Simulation summary

With DFT-PBEsol, we obtain for the (110) surface of Ir1 Te6 V2 [C2/m] (7.7-Å-thick slab) a computed VBM–CBM gap of 0.00 eV.
With DFT-HSE06, we obtain for the (11-20) surface of Al2 In2 N3 P1 [P3m1] (5.1-Å-thick slab) a computed VBM–CBM gap of 1.52 eV.
With HSEsol, we obtain for Se1 Te1 [P212121] a computed VBM–CBM gap of 0.00 eV. Experiment gives Se0.5Te0.5 (alloy, P3121) an optical gap of 0.75 eV (approximate, nominal composition, optical absorption).
With HISS, we obtain for PtCo5Al6 [Cmmm] a computed VBM–CBM gap of 0.00 eV.
Calculations on the (11-20) surface of CoAg2Al2 [R3m] (4.2 Å film) with DFT-PBEsol yield a computed VBM–CBM gap of 0.00 eV.
With DFT-HSE06, we obtain for Cu4Ge [P4/nbm] a computed VBM–CBM gap of 0.00 eV.
Calculations on the (110) surface of Mo2 Ta1 Ti1 [P4mm] (4.4-Å-thick slab) with DFT-PBEsol yield a computed VBM–CBM gap of 0.00 eV.
With DFT-r2SCAN, we obtain for Ag5Te2Se [C2/c] a computed VBM–CBM gap of 0.00 eV.
With DFT-r2SCAN, we obtain for a (001) film of Ba2 Sr2 Zn1 (thickness ≈ 13 Å, indices referred to the ordered cell, Eu substituted for the outermost Sr) a computed VBM–CBM gap of 0.00 eV.
Calculations on La3 Li3 Sb4 [I-43d] with DFT-r2SCAN yield a computed VBM–CBM gap of 0.49 eV.
Calculations on the (001) surface of Cd3O2Cl2 [P21/c] (14.9 Å film) with DFT-PBEsol yield a computed VBM–CBM gap of 1.53 eV.
With MVS, we obtain for W2SeTe3 [Cm] a computed VBM–CBM gap of 0.98 eV.
Calculations on the (010) surface of Al2 Au5 Zn2 [C2/m] (8.7-Å-thick slab) with DFT-HSE06 yield a computed VBM–CBM gap of 0.00 eV.
With HSEsol, we obtain for ordered Ba0.5Ca0.5F [R-3m] a computed VBM–CBM gap of 0.00 eV.
With DFT-HSE06, we obtain for the (0001) surface of Fe1 Ni3 [P63/mmc] (8.0-Å-thick slab) a computed VBM–CBM gap of 0.00 eV.
Calculations on ordered YSc4Al0.5Ga0.5N6 [Cm] with r2SCAN0 yield a computed VBM–CBM gap of 2.11 eV.
With DFT-HSE06, we obtain for Al3 Cu1 Nb2 [P63/mmc] a computed VBM–CBM gap of 0.00 eV.
Calculations on the (010) surface of Ca2 Ir1 La1 [Pnma] (9.6-Å-thick slab) with mBEEF yield a computed VBM–CBM gap of 0.00 eV.
With HSE12s, we obtain for the (100) surface of Ir2 Sb1 Sn1 Sr1 [P4/nmm] (8.8-Å-thick slab) a computed VBM–CBM gap of 0.00 eV.
With DFT-PBEsol, we obtain for a (110) film of N1 Zr4 (thickness of about 11 Å, with substitution of the outermost Zr by Sn) a computed VBM–CBM gap of 0.00 eV.
Calculations on I3 In1 Sn1 [R-3] with DFT-HSE06 yield a computed VBM–CBM gap of 2.40 eV.
With MS0, we obtain for the (100) surface of Pb1 Se2 Sn1 [P4/nmm] (4.4-Å-thick slab) a computed VBM–CBM gap of 1.45 eV.
With HSE12, we obtain for a (110) film of Al1 Fe1 Hf1 Rh1 (thickness of about 9 Å, with substitution of the outermost Al by Tl) a computed VBM–CBM gap of 0.00 eV.
With DFT-HSE06, we obtain for Al1 Ti5 [Cmmm] a computed VBM–CBM gap of 0.00 eV.